Calculated properties

Cu2O(100) with 5.6 bridging OH per 100 Å² (model for the native oxide on copper), reaction OH* + Hacac → acac* + H2O (Hacac = acetylacetone (enol)), 1.43 nm² periodic slab model; r²SCAN+rVV10 (remark: this method missed its lab check on barriers); activation barrier from the adsorbed state 0.66 eV; energy of the transition state with respect to the separated reactants -0.24 eV
RhH(PF3)4(a) → RhH(PF3)3(a) + PF3(a), RhAl(110), Al/Rh termination; harmonic transition-state theory on rev-vdW-DF2 (remark: this method missed its lab check on barriers); base-10 logarithm of the forward reaction rate constant in s⁻¹ at 200 °C 6.6; base-10 logarithm of the forward reaction rate constant in s⁻¹ at 300 °C 7.7; base-10 logarithm of the forward reaction rate constant in s⁻¹ at 400 °C 8.5; base-10 logarithm of the per-site reverse rate constant in s⁻¹ at 300 °C and unit coverages -19.1; log10 of the reaction probability per incident gas molecule at 300 °C -5.3
F-adsorbed monolayer MoS2 at a coverage of 1.4 F nm⁻², reaction HF(g) → F(surface) + 1/2 H2(g), in-plane supercell area: 1.40 nm2; rev-vdW-DF2//r²SCAN+rVV10 (remark: not checked against measurements); mean ΔE_rxn from zero up to this coverage 1.83 eV
H-passivated Si(001)-(2×1) with rebonded SB step edges, reaction BH3(g) + H* → BH2* + H2(g) (exchange with a surface group; the two bonds swap partners) at a surface Si atom that is rebonded to a step, 4.73 nm² simulation cell; ωB97M-V//r²SCAN+rVV10 (remark: not checked against measurements; other bonds change too); reaction energy with both reactants and products at infinite separation -0.54 eV; E_rxn with the gaseous product still adsorbed, relative to the separated reactants -0.62 eV; desorption energy of the gaseous product 0.07 eV
a-In–Ga–Zn–O with cation ratio In:Ga:Zn = 5:1:6, In atom (with a share of the trapped electrons; neighbours O at 2.12, 2.14 and 2.25 Å; nearest metal In at 2.98 Å; 2.99 Å from the defect) at an O vacancy holding one H (charge -1; as H on metal; the missing O was bonded to 1 In, 1 Ga and 1 Zn; nearest metals Ga at 1.8 Å, Zn at 2.1 Å, In at 2.7 Å, In at 3.0 Å and Zn at 3.0 Å); LAK on r²SCAN geometries (remark: such values missed their lab check, which had only other elements; a learned potential made the glass; it may ionize in a larger cell; metals trap two of the electrons, and in HSE06 such forms are almost never as stable as charge +1; includes a lasting rearrangement of the glass); ¹¹⁵In NQCC (C_Q) 244 MHz; η (EFG) 0.35
shorted capacitor of wurtzite Al0.67Sc0.33N (0001) on Ti-ended TiN(111) and under Al(111), 8 cation planes thick, ordered alloy with zigzag chains of the rarer cation, rock-salt TiN and fcc Al strained to fit the film, abrupt single-domain model, polarized away from the top interface; TASK on r²SCAN+rVV10 geometries (remark: not checked against measurements; the bottom electrode is strained by up to 5.6%; an electrode reconstructed); electric field across the film thickness (negative when opposing the polarisation) 4.1 MV/cm
clean Si0.75Ge0.25(001)-(2×1) strained to Si (−1.0%), reaction BH3(g) → BH2* + H* (dissociative adsorption; BH2 goes to the Ge atom and H to the Si atom) at the two atoms of one dimer (bare Si and bare Ge), 2.36 nm² simulation cell; HSE06-D3(BJ)//r²SCAN+rVV10 (remark: r2SCAN+rVV10 missed its lab check on barriers; one random arrangement of the alloy); activation energy from the adsorbed state 0.14 eV; E_TS − E(separated reactants) -1.66 eV
fluorine substituting for oxygen in amorphous InGaZnO4, n-type limit (E_F at the CBM), chemical potentials set by ½F2 and ½O2, original first shell of the O site: Zn at 1.91 Å, In at 2.16, 2.16 and 2.29 Å; r2SCAN meta-GGA (remark: a learned potential made the glass; not checked against measurements; one site in one model); formation energy in charge state +1 -0.92 eV